First-principles data

FeGa₂La₈ (P1̄), Ba dopant on a La site (BaLa) (next to 4 Ga and 10 La), on 1 of 24 sublattice sites; DFT (r2SCAN); substitution energy: 0.42 eV
RbVBr3 (P63/mmc), (10-10) surface, 6.3 Å film; DFT (r2SCAN); net moment: 0.60 μB/atom
Ca4AgCuN2 (Amm2), (110) surface, 5.7 Å film; hybrid DFT (HSE06) (remark: doubtful: it includes the strain energy of another functional's geometry); surface energy: 0.99 J/m2
Ag₂Cr₂S₆Sb (C2/m); LDA+U; largest spin moment on one atom: 3.014 μB
NbRh (P4/mmm), (101) facet, slab thickness = 11.4 Å; HSE12s+SOC (remark: doubtful: the cells may differ in a second way, such as a distortion that only some of them made, so their differences needn't come from the stated change); work function: 4.32 eV
Mg₂O₈V₂Zn (C2/m); hybrid DFT (HSE06); density: 3.986 g/cm³; mean distance to the nearest neighbour: 1.782 Å; lattice constant a: 9.788 Å; lattice constant b: 6.050 Å; lattice constant c: 5.749 Å; β of the conventional cell: 122.7 °
Ca5Cu2In (Fmmm), Mg substituting for In, 1 in 4; DFT-PBEsol; lattice constant a: 11.09 Å; lattice constant b: 11.11 Å; lattice constant c: 14.50 Å; mean distance from the doped site to its 10 nearest neighbours: 3.430 Å; change in volume per atom: 0.930 %
LaSTe₂, 2D form; HISS (remark: doubtful); work function: 5.01 eV
CsI₃Mg (P6₃/mmc), (101̄0) facet, slab thickness = 7.0 Å; DFT-PBEsol; ionization energy: 5.33 eV
RuSc₂Zn₄ (P4/nmm), Cu dopant on a Zn site (CuZn), on 1 of 16 sublattice sites; r2SCAN+rVV10; substitution energy: 0.42 eV
AsB₄P₃ (P3m1); hybrid DFT (HSE06); calculated band gap: 1.60 eV
Co₂Mg₄NiRhSb₄ (I222); DFT (r2SCAN); energy of formation: -0.36 eV/atom